First-principles data

PBEsol run on Sr2CaCo3Si6 (C2/m) finished: average of the 6 shortest interatomic distances from the Co site = 2.312 Å